fluorinated m-HfO2(-111) with 18.3 F/nm², reaction Hf(acac)3* + F* + Hacac(g) → Hf(acac)4* + HF(g) at a top Hf atom (originally bonded to 6 F; already out on the surface, 6.3 Å from its lattice site), in a rebuilt form of the surface, 1.31 nm² cell by RPBE//r²SCAN+rVV10 (remark: not checked against measurements; a state may be metastable; crowded by its periodic images; the surface has many rebuilt forms, and lower ones may exist; the surface is metastable, as it has a lower form) -> ΔE_uptake of the ligand 2.21 eV
cleavage of CO2* into CO* and O* on NiSi(111) with Ni/Si termination and 8.6 preadsorbed CO per nm², 1.16 nm² cell by rev-vdW-DF2 -> TS O···C distance (bond cleavage) 1.61 angstrom, magnitude of the TS imaginary frequency with the slab atoms held fixed 183 1/cm, Bader charge on the adsorbate in the transition state (net) -1.68 e, ΔZPE‡ (forward) -0.04 eV
α-alumina (R-3c), pair made of a F atom occupying an O lattice site and a N atom occupying an O lattice site, charge -1, spin 1/2, about C1 symmetry, nucleus: Al with 5 O at 1.87 to 2.11 Å, with the most spin by r²SCAN on HSE06 geometries (remark: this charge is never the stable one) -> quadrupole coupling constant CQ(²⁷Al) -8.81 MHz, Voronoi atomic spin population ρ 0.411 electrons
the reaction CHCHCHCHCHC* → CCHCHCHCHC* + H* on Al/Ru-terminated RuAl(110) by optB88-vdW//rev-vdW-DF2 (remark: not checked against measurements) -> reaction energy E_rxn, non-interacting separate adsorbates -0.24 eV
Ru_i in amorphous As2Se3, charge +4, Fermi level at mid-gap, mean over cells' lowest sites by HSE06 on r²SCAN geometries (remark: not checked against measurements; a learned potential made the glass; the guest binds to a flaw of the glass in some cells) -> solution energy (atomic Ru reference) -3.22 eV
periclase (magnesium oxide), B atom occupying an O lattice site, neutral, 3 unpaired electrons, 1e20 defects/cm³ by r²SCAN + T-matrix and Boltzmann transport (remark: this method missed its lab check; leaves out scattering by the defect's spin or reorientation) -> lattice thermal conductivity κL at 300 K for a boundary mean free path of 20 nm 17.1 W/m-K, lattice thermal conductivity κL at 300 K for a boundary mean free path of 100 nm 27.4 W/m-K, lattice thermal conductivity κL at 300 K for a boundary mean free path of 1000 nm 37.4 W/m-K
4H-SiC (P63mc), B on C's site next to Cl on C's site, in its lowest form at each charge by hybrid DFT (HSE06) (remark: its two charges lie on unlike sites or axes; not checked against measurements) -> charge-state transition level (+1/0) referenced to the VBM 2.39 eV, pressure coefficient of the (+1/0) charge transition level with respect to the valence band edge 4 meV/GPa, pressure coefficient of EC − ε(+1/0) -2 meV/GPa
the first transition state in the aqueous cleavage of the Sn-O bond of Sn(OH)3-OGa(OH)2(H2O) (a cluster model of an oxide of In, Ga, Zn or Sn, such as IGZO or ITO) by H2O2 (keeping its O-O bond), 3 further explicit waters, etchant at 1 mol/L, a path on which the metal first binds the new group; at this point: Sn-O forms by ωB97M-V/SMD//B3LYP-D4 -> Wiberg bond order (WBO) of the tin–oxygen bond to the leaving group 0.39, IAO partial charge of the leaving oxygen atom -0.83 e
bixbyite indium oxide, Re atom occupying an In lattice site, on the In site with 6 O neighbours at a mean 2.19 Å, net spin 1 μB at charge +3 and 2 μB at charge +2 by DD-r²SCAN (remark: the host also self-traps holes; such values missed their lab check) -> photoluminescence linewidth at 0 K for recombination of a valence-band hole with the defect in charge state +2 0.49 eV
low-cristobalite SiO2(101) (single-silanol coverage: 4.9 nm⁻²), loss peak (mostly the O-H stretch of hydrogen-bonded OH bonded to Si; the lower in wavenumber of 2 such) in the infrared difference spectrum (after less before, reacting groups only, field normal to the surface, 20 cm-1 line width) of the step Hf-O-H* + GaMe3 → Hf-O-GaMe2* + CH4 (earlier: HfCl4 binds at O-H and loses Cl as HCl, then H2O replaces the grafted group's Cl with OH, releasing HCl (three times)), 1.6 nm² cell by r²SCAN+rVV10 (remark: not checked against measurements; the product may have lower forms) -> magnitude of the negative IR difference peak per cell, as the intensity of one line of equal height 67 km/mol
hexagonal La2O3 (P-3m1), Ge on La's site next to Si on La's site, charge -1, spin 1/2, about C1 symmetry, nucleus: O with 1 Ge at 1.95 Å and 3 La at 2.40 to 2.43 Å, 1.95 Å from the atom with the most spin by hybrid DFT (HSE06) (remark: this charge is never the stable one) -> principal component of A(¹⁷O) with the smallest absolute value 3.66 MHz, principal component of A(¹⁷O) with the second-largest magnitude 4.27 MHz, ¹⁷O principal hyperfine coupling constant (largest in magnitude) -19.5 MHz, A_iso^core(¹⁷O) 5.79 MHz
a-In–Ga–Zn–O with cation ratio In:Ga:Zn = 1:4:1, O atom (bonded to 1 In and 2 Ga; 2.78 Å from the defect) at interstitial H (charge -1; as H on metal; nearest metals Ga at 1.7 Å, Zn at 1.9 Å, Zn at 2.6 Å, Ga at 3.1 Å and Ga at 3.3 Å) by DFT (r2SCAN) (remark: not checked against measurements; a learned potential made the glass; usually not the lowest form at this charge; without the cell's charged background, about 0.2 eV higher per unit of positive charge; with the core hole its sign may differ) -> initial-state O 1s core-level shift (CLS) from the mean O binding energy in the defect-free film 0.49 eV, initial-state oxygen 1s core-electron binding energy minus that of the same atom without the defect -0.11 eV
HI on Rh(111) at an initial Cp coverage of 1.9 nm⁻², 1.57 nm² cell by rev-vdW-DF2 -> q_Bader(ads) 0.08 e, work function change upon adsorption, ΔΦ -0.11 eV, ω_max of the adsorbate (harmonic) 1794 1/cm
Al(CH3)-precovered (5.7 nm⁻²), Al-terminated Al3Ti(110) with adsorbed CH3, 1.4 nm² cell by rev-vdW-DF2 (remark: the layer rearranges into a lower form than its reference; the search may have missed a lower arrangement of the layer) -> nearest surface Al distance from adsorbate C 2.04 angstrom, max. C-H bond length (adsorbate) 1.11 angstrom
molybdenum disilicide (I4/mmm), cleavage along a (001) plane doped with Al at Mo sites, C11b structure, 2.44 Al per nm² or 1 per 4 primitive cells of the plane, neutral cell, cut between atomic planes 1.33 Å apart, with Si outermost on both sides by r²SCAN+rVV10 on r²SCAN geometries (remark: not checked against measurements) -> change in rigid work of separation per Al atom relative to the pure crystal -1.85 eV, critical stress σc for rigid cleavage, estimated at the r²SCAN peak-stress opening 32.8 GPa, relative change in peak traction compared with the pure crystal, estimated at the r2SCAN peak opening -9.8 %
AlAs (F-43m) with Cd on 6.25% of the Al sites (1.4×10²¹ cm⁻³), periodic array of neutral dopants, at the undoped r2SCAN lattice, no spin-orbit coupling by HSE06 on r²SCAN geometries (remark: not checked against measurements) -> depth of the Fermi level below the VBM (pristine host, same hole density, compensating jellium) 0.241 eV
a-InGaZnO4 with interstitial H, 168-atom sample no. 7, Fermi level at the conduction band minimum, against ½H2 by HISS (remark: a learned potential made the glass; not checked against measurements) -> ΔEf of the most stable configuration among the sites, q = +1 -0.76 eV
ordered Mg0.5Zn0.5O (Pmc21), Rh atom occupying a Zn lattice site, an ordered alloy by DD-RSH-CAM (remark: a further charge may be stable) -> maximum stable charge state 3 e, lowest stable charge state -1 e
missing N atom near the interface of an Al2O3 film on GaN(0001), 1.5 Å into the GaN from interface 1, the Ga face, (0001), of GaN against Al2O3 by DFT (r2SCAN) (remark: one site in one model; a metastable level in HSE06; the defect moves or rebonds away from this site; includes a wider rearrangement of the stack; a lower state of another sort isn't counted; the same calculation in HSE06 missed its lab check) -> +3/+2 trap level above the GaN valence band edge 1.34 eV
amorphous In-Ga-Zn oxide (In:Ga:Zn = 1:2:1), Zn atom (bonded to 4 O at 1.91 to 2.03 Å), defect-free, quenched sample 6 by HSE06 on r²SCAN geometries (remark: such values missed their lab check; a learned potential made the glass) -> electric quadrupole interaction constant C_Q(⁶⁷Zn) 14.2 MHz
wurtzite Al0.67Sc0.33N with 8.33% Ca and 8.33% Ti on the cation sublattice, stress-free, one quasi-random Al24Sc16Ti4Ca4N48 cell by hybrid DFT (HSE06) (remark: this method missed its lab check) -> calculated Eg (counting any defect levels) 2.86 eV
α-gallium nitride, pair made of a Be atom occupying a Ga lattice site and a Ca atom occupying a Ga lattice site, in its lowest form at each charge by DD-r²SCAN (remark: not checked against measurements) -> charge-state transition level (0/−1) referenced to the VBM 0.79 eV, pressure coefficient of the (0/-1) charge transition level with respect to the valence band edge -2 meV/GPa, pressure coefficient of EC − ε(0/-1) 40 meV/GPa
O-site F dopant in amorphous InGaZnO (In/Ga/Zn = 2/3/1), at an O site originally bonded to Ga at 1.86 Å, Ga at 1.87 Å, In at 2.30 Å by DFT (r2SCAN) (remark: a learned potential made the glass; not checked against measurements; one site in one model; includes a lasting rearrangement of the glass) -> Fermi level, counted upwards from the conduction band minimum, at which the ion takes two electrons and parts into a neutral O vacancy and a distant ion (charge +1) 0.79 eV
AlN(10-10), with one OH on each top Al and one H on each top N, band of the bend of OH bonded to Al (mixed with the Al-O stretch of OH bonded to Al; the higher in wavenumber of 2 such; one mode per cell) at the reacting site after the step O-H* + MoO2Cl2 → O-MoO2Cl* + HCl, 0.9 nm² cell by r²SCAN+rVV10 (remark: the product may have lower forms) -> wave number (harmonic) 812 1/cm
initially clean Ge(100)-p(2×2) with buckled dimers after adsorption of 4.7 I atoms per nm², reaction HI(g) → I(surface) + 1/2 H2(g), 1.28 nm² cell by rev-vdW-DF2//r²SCAN+rVV10 (remark: r2SCAN+rVV10 missed its lab check on metals) -> mean differential reaction energy over the range from zero to this coverage -1.41 eV
Ru(0001), with a quarter layer of O in hcp hollows (2×2), F atom (in F5W; bonded to W; F-W 1.87 Å) of the adsorbed product of the step WF6 → WF5* + F*, coverage 0.99 per nm² by r²SCAN ΔSCF on r²SCAN+rVV10 geometries (remark: its lab check passed, but had no case like this; the product may have lower forms) -> F 1s core-level binding energy (CLBE, Fermi-level reference, aligned to one measured peak) 684.13 eV
oxidation of the Ge–H bond in GeH3-H by ClO⁻ in water, 3 further explicit waters, etchant at 1 mol/L, one-step oxidation by ωB97M-V/SMD//B3LYP-D4 (remark: this method missed its lab check; the change with temperature is unreliable; B3LYP-D4 and ωB97M-V disagree, so the saddle may be misplaced; only the oxidant's O transfer was searched, and its Cl transfer may be much faster; ωB97M-V's barriers for Ge and SiGe are far above those from measured etch rates) -> overall free-energy barrier ΔG‡ (80 °C, largest climb from the reactants or any earlier minimum) 143.1 kJ mol⁻¹, log10 k (Eyring, per bond, k in s⁻¹, 80 °C, 1 M etchant) -8.3
short-circuited TiN(111)/Hf0.5Zr0.5O2(001)/TiN(111) capacitor with a polar Pca2_1 film and Ti-terminated electrodes, 8 cation planes thick, ordered alloy, rock-salt TiN strained to fit the film, abrupt single-domain model, polarization counted from cubic fluorite, with 1/2 O removed and 1/2 F added for each outermost cation at its top interface, polarized away from the top interface by PBEsol with a finer k-mesh on r²SCAN+rVV10 geometries (remark: not checked against measurements; the film became distorted at an interface; the reference film became distorted at an interface; includes any change in the interface's reconstruction) -> energy change from the stoichiometric interface (relative to O2 and F2 at 0 K, uncorrected) 0.92 eV per O replaced
hexagonal germanium dioxide, pair made of a P atom occupying a Ge lattice site and an Y atom occupying a Ge lattice site, charge +1, spin 1/2, about C1 symmetry, nucleus: Ge with 4 O at 1.73 to 1.81 Å, 1.81 Å from the atom with the most spin by PBEsol on HSE06 geometries (remark: a lower, rearranged state exists) -> ⁷³Ge quadrupolar coupling constant -14.1 MHz, Voronoi atomic spin population ρ -0.008 electrons
Si3H8* → SiH3SiHSiH3* + H* on δ-Ni2Si(100) (b < a < c), Ni-terminated, 13.4 Si nm⁻² precoverage, 1.05 nm² cell by harmonic transition-state theory on optB88-vdW//rev-vdW-DF2 (remark: the same calculation in rev-vdW-DF2 missed its lab check on clean surfaces' barriers; the surface itself rearranges) -> log10 of the backward rate constant in site⁻¹ s⁻¹ at 300 °C and unit coverages -2.8
hydroxylated monoclinic HfO2(001), with 7.6 bridging OH per nm², surface Hf atom (bonded to 6 O, and to O of the adsorbate; 1.1 Å below the adsorbate-free surface's top heavy atom) beside intact adsorbed H2O2, coverage 0.95 per nm² by r²SCAN on r²SCAN+rVV10 geometries -> atoms-in-molecules (AIM) charge on Hf in the ground state 2.63 e, final-state partial charge on Hf from Bader analysis, including the charge of the core hole 2.78 e
a single Hf adatom on monolayer 1T-HfS2 by DFT-PBEsol (remark: the same calculation in r2SCAN+rVV10 missed its lab check on metal adatoms) -> adsorption energy referenced to the isolated gas-phase atom (negative if bound) -5.848 eV